Br$_{2}$Cl$_{3}$F$_{3}$ in #8, -1.2% uniaxial strain along [010] / PBE+D3(BJ) (remark: doubtful) / mean electron effective mass 1.00 electron masses
MgO in P42/mnm, -1% uniaxial strain along [001] / GGA-PBE / mean electron effective mass 0.36 electron masses
Ga5AlP5As in Cm, at 0.5 GPa / r²SCAN+rVV10 (remark: doubtful) / mean electron effective mass 0.26 electron masses
SrHfO$_{3}$ in #160, on the lattice of SrTiO3 / GGA-PBEsol / mean electron effective mass 0.45 electron masses
Ge$_{2}$BiSb$_{3}$S$_{8}$ in #8 / vdW-DF2 (remark: doubtful: the gap is so narrow that the bands may be inverted) / mean electron effective mass 0.74 electron masses
BaAg$_{2}$SnS$_{4}$ in #23, +1% biaxial strain in the (001) plane, other dimensions held / WC / mean electron effective mass 0.29 electron masses
In2GaAlO6 in R3, at 8 GPa / r²SCAN / mean electron effective mass 0.27 electron masses
ScTaO$_{4}$ in #2 / LAK / mean electron effective mass 1.64 electron masses
beta-BiF$_{3}$ / r²SCAN+D3(BJ) / mean electron effective mass 1.21 electron masses
Ge2N2O in Cmc21, -0.5% biaxial strain in the (001) plane / GGA-PBE / mean electron effective mass 0.33 electron masses
YGaAlN$_{3}$ in #107 / GGA-PBEsol / mean electron effective mass 0.14 electron masses
norsethite BaMgC$_{2}$O$_{6}$ in #167, at 16 GPa / GGA-PBEsol / mean electron effective mass 1.00 electron masses
MnTe in Cmc21, -0.75% uniaxial strain along [010] / vdW-DF2 (remark: doubtful: the k-points may have missed a band edge, or a crossing of bands) / mean electron effective mass 1.89 electron masses
InAlBN3 in P3m1 / r²SCAN+rVV10 / mean electron effective mass 0.28 electron masses
K$_{4}$ZnP$_{2}$ in #20, +3% biaxial strain in the (001) plane / r²SCAN / mean electron effective mass 0.27 electron masses
SnO in #31, +2% uniaxial strain along [001], other dimensions held / revPBE+D3(BJ) (remark: doubtful: it relaxed to a cell whose proportions differ from the given one's by over 8%) / mean electron effective mass 0.29 electron masses
SnSi7Ge8 in P-4m2 / GFN1-xTB (tight binding) (remark: doubtful: the gap is so narrow that the bands may be inverted) / mean electron effective mass 0.36 electron masses
Na$_{2}$MoO$_{4}$ in #227, +1% uniaxial strain along [001], other dimensions held / GGA-PBEsol (remark: doubtful: the result may have an error that comes from the set-up or the analysis) / mean electron effective mass 4.41 electron masses
AgBiF$_{4}$ in #166, on the lattice of NaBiF4 / PBE+D3 / mean electron effective mass 0.80 electron masses
ZnNaHCl₂ in Pmmm, no. 47 / DFT-LDA / mean electron effective mass 0.73 electron masses
ScGaAl$_{2}$N$_{4}$ in #8, -1.5% uniaxial strain along [010] / GGA-PBEsol / mean electron effective mass 0.29 electron masses
Mo4 S1 Se1 Te6 in Pm, no. 6 / rev-vdW-DF2 / mean electron effective mass 0.55 electron masses
GeSe, 2D sheet, on the lattice of GeS / rVV10 (remark: doubtful: it relaxed to a cell whose proportions differ from the given one's by over 8%) / mean electron effective mass 0.19 electron masses
ZnCl$_{2}$ in #166 / DFT-LDA / mean electron effective mass 0.34 electron masses